Computed values

| Formula | System | Functional | Remark | In 1s XPS binding energy shift (initial-state approximation) referenced to the mean of all In sites in the defect-free film [eV] | Initial-state ΔBE(In 1s) vs. the same atom without the defect [eV] |
|---|---|---|---|---|---|
| amorphous In-Ga mixed oxide with a molar In-to-Ga ratio of 3:1 | In atom (bonded to 5 O; to 6 O without the defect; 3.83 Å from the defect) at interstitial H (charge +1; as a hydroxyl; nearest metals Ga at 2.2 Å, In at 2.6 Å, In at 3.0 Å, Ga at 3.1 Å and In at 3.2 Å) | r2SCAN meta-GGA | not checked against measurements; a learned potential made the glass; without the cell's charged background, about 0.2 eV higher per unit of positive charge; with the core hole its sign may differ | 0.44 | 0.41 |
| amorphous In-Ga-Zn oxide (In:Ga:Zn = 5:1:3) | In atom (bonded to 6 O; to 5 O without the defect; 3.19 Å from the defect) at an O vacancy holding one H (charge -1; as H on metal; the missing O was bonded to 2 In and 2 Zn; nearest metals In at 1.6 Å, In at 2.0 Å, Zn at 2.1 Å, Zn at 3.2 Å and Zn at 3.5 Å) | r2SCAN meta-GGA | not checked against measurements; a learned potential made the glass; metals trap two of the electrons, and in HSE06 such forms are almost never as stable as charge +1; without the cell's charged background, about 0.2 eV higher per unit of positive charge; with the core hole its sign may differ | 0.20 | 0.05 |
| amorphous In-Ga mixed oxide with a molar In-to-Ga ratio of 1:1 | In atom (bonded to 5 O; 3.35 Å from the defect) at an O vacancy (charge +2; the missing O was bonded to 1 In and 2 Ga; nearest metals In at 2.4 Å, Ga at 2.9 Å, In at 3.3 Å, Ga at 3.4 Å and Ga at 3.5 Å) | r2SCAN meta-GGA | not checked against measurements; a learned potential made the glass; includes a lasting rearrangement of the glass; without the cell's charged background, about 0.2 eV higher per unit of positive charge; with the core hole its sign may differ | -0.06 | 0.15 |
| amorphous In-Ga mixed oxide with a molar In-to-Ga ratio of 2:1 | In atom (bonded to 5 O; 3.90 Å from the defect) at an O vacancy (charge +2; the missing O was bonded to 4 In; nearest metals In at 2.3 Å, In at 2.4 Å, In at 2.5 Å, In at 2.8 Å and In at 3.0 Å) | r2SCAN meta-GGA | not checked against measurements; a learned potential made the glass; without the cell's charged background, about 0.2 eV higher per unit of positive charge; with the core hole its sign may differ | 0.11 | 0.26 |
| amorphous In-Zn oxide (In:Zn = 5:1) | In atom (bonded to 5 O; 3.52 Å from the defect) at an O vacancy (charge +2; the missing O was bonded to 3 In; nearest metals In at 2.3 Å, In at 2.4 Å, In at 2.4 Å, In at 3.2 Å and In at 3.5 Å) | r2SCAN meta-GGA | not checked against measurements; a learned potential made the glass; without the cell's charged background, about 0.2 eV higher per unit of positive charge; with the core hole its sign may differ | 0.19 | 0.15 |
| amorphous phase of In-Ga-Zn-O with 1:4:1 cation stoichiometry | In atom (with a share of the trapped electrons; neighbours O at 2.25, 2.30, 2.31, 2.40 and 2.64 Å; nearest metal Zn at 3.27 Å; 2.5 Å from the defect) at an O vacancy holding one H (charge -1; as H on metal; the missing O was bonded to 1 In, 1 Ga and 1 Zn; nearest metals Zn at 2.2 Å, Ga at 2.2 Å, In at 2.5 Å, Ga at 2.8 Å and Zn at 3.1 Å) | r2SCAN meta-GGA | not checked against measurements; a learned potential made the glass; it may ionize in a larger cell; metals trap two of the electrons, and in HSE06 such forms are almost never as stable as charge +1; without the cell's charged background, about 0.2 eV higher per unit of positive charge; with the core hole its sign may differ | -0.15 | -0.43 |
| amorphous phase of In-Ga-Zn-O with 3:2:1 cation stoichiometry | In atom (neighbours O at 2.14, 2.15, 2.17, 2.21 and 2.21 Å; H at 1.87 Å; nearest metal Ga at 3.08 Å; 1.87 Å from the defect) at an O vacancy holding one H (charge +1; as H on metal; the missing O was bonded to 2 In and 1 Ga; nearest metals In at 1.9 Å, In at 2.1 Å, Ga at 2.7 Å, Ga at 3.1 Å and Ga at 3.4 Å) | r2SCAN meta-GGA | not checked against measurements; a learned potential made the glass; without the cell's charged background, about 0.2 eV higher per unit of positive charge; with the core hole its sign may differ | -0.01 | 0.27 |
| amorphous In-Ga-Zn oxide (In:Ga:Zn = 2:1:1) | In atom (bonded to 5 O; 3.48 Å from the defect) at an O vacancy (charge +2; the missing O was bonded to 2 In, 1 Ga and 1 Zn; nearest metals In at 2.1 Å, Ga at 2.4 Å, In at 2.7 Å, Zn at 2.7 Å and In at 3.5 Å) | r2SCAN meta-GGA | not checked against measurements; a learned potential made the glass; without the cell's charged background, about 0.2 eV higher per unit of positive charge; with the core hole its sign may differ | -0.09 | -0.08 |
| amorphous In-Ga-Zn oxide (In:Ga:Zn = 1:1:4) | In atom (bonded to 7 O; to 6 O without the defect; 2.64 Å from the defect) at interstitial H (charge -1; as a hydroxyl; nearest metals Zn at 2.5 Å, In at 2.6 Å, Zn at 2.9 Å, In at 2.9 Å and Zn at 3.4 Å) | r2SCAN meta-GGA | not checked against measurements; a learned potential made the glass; metals trap two of the electrons, and in HSE06 such forms are almost never as stable as charge +1; includes a lasting rearrangement of the glass; without the cell's charged background, about 0.2 eV higher per unit of positive charge; with the core hole its sign may differ | -0.03 | -0.17 |
| InGaZnO4 in the amorphous phase | In atom (with a share of the trapped electrons; neighbours O at 2.10, 2.12, 2.18 and 2.34 Å; nearest metal In at 2.93 Å; 1.58 Å from the defect) at an O vacancy with one H 4.2 Å away (charge -1; as H on metal; the missing O was bonded to 2 In, 1 Ga and 1 Zn; the metals nearest to the vacant site are In at 1.6 Å, In at 2.0 Å, Zn at 2.2 Å, Ga at 3.3 Å and Ga at 3.4 Å) | r2SCAN meta-GGA | not checked against measurements; a learned potential made the glass; metals trap two of the electrons, and in HSE06 such forms are almost never as stable as charge +1; without the cell's charged background, about 0.2 eV higher per unit of positive charge; with the core hole its sign may differ | 0.06 | 0.30 |
| amorphous In-Ga mixed oxide with a molar In-to-Ga ratio of 1:2 | In atom (bonded to 6 O; 3.71 Å from the defect) at interstitial H (charge +1; as a hydroxyl; nearest metals Ga at 2.3 Å, In at 2.4 Å, In at 2.6 Å, Ga at 2.7 Å and In at 2.9 Å) | r2SCAN meta-GGA | not checked against measurements; a learned potential made the glass; without the cell's charged background, about 0.2 eV higher per unit of positive charge; with the core hole its sign may differ | 0.07 | 0.07 |
| amorphous In-Ga-Zn oxide (In:Ga:Zn = 2:1:2) | In atom (with a share of the trapped electrons; neighbours O at 2.10, 2.13, 2.21 and 2.36 Å; nearest metal In at 2.86 Å; 2.94 Å from the defect) at interstitial H (charge -1; as a hydroxyl; nearest metals In at 2.6 Å, Zn at 2.6 Å, Zn at 2.6 Å, In at 2.7 Å and In at 2.8 Å) | r2SCAN meta-GGA | not checked against measurements; a learned potential made the glass; it may ionize in a larger cell; metals trap two of the electrons, and in HSE06 such forms are almost never as stable as charge +1; without the cell's charged background, about 0.2 eV higher per unit of positive charge; with the core hole its sign may differ | 0.13 | -0.28 |